DFT results

crystal & symmetry & method & theoretical band gap [eV] \\
\hline
ordered BiSbTe0.5Se2.5 & Pm, #6 & DFT-HSE06 & 0.6 \\